A sheet of monoclinic BiSbS<sub>3</sub> in P2<sub>1</sub>/m, No. 11 (1-layer slab) was studied in LDA (VWN), where its electron band mass equals 0.16 m_0.
Within r2SCAN+D3(BJ), monoclinic WSeS in C2/m, No. 12 is found to have a unit-cell parameter a of 26.20 Å, a lattice constant b of 3.232 Å, a c of 5.585 Å, a ρ<sub>calc</sub> of 8.444 g/cm³, an average distance from each atom to its closest neighbor of 2.442 Å and a β (conventional cell) of 101.2 °.
A sheet of orthorhombic Ti<sub>2</sub>N<sub>2</sub>FBr in Pmm2, No. 25 (1-layer slab) was studied in LDA+U, where its calculated VBM–CBM gap equals 1.10 eV.
Within DFT-r2SCAN, monoclinic W<sub>2</sub>SnHfO<sub>10</sub> in Pm, No. 6 is found to have an E<sub>f</sub> of -2.39 eV/atom.
Within BLYP, a neutral Sn vacancy defect (Vac<sub>Sn</sub>) (next to 3 Ge and 1 Sn) in trigonal Sn<sub>3</sub>Ge<sub>5</sub> in P3m1, No. 156 (Sn-rich limit, 32-atom supercell) (remark: doubtful: it includes the strain energy of another functional's geometry) is found to have a formation energy of -0.55 eV.
Sb substituting for Zr in ZrSeF2 in P4/mmm (1 in 8) was studied in PBE+U (remark: doubtful), where its calculated largest energy gap near the Fermi level equals 0.569 eV.
Within PBE+D3(BJ), tetragonal KCsH<sub>2</sub>F<sub>4</sub> in I422, No. 97 is found to have a hole conductivity effective mass (directional harmonic mean) of 2.963 m_0.
Within rev-vdW-DF2, In2TeSe in Cm is found to have a volume of 33.0 A^3/atom.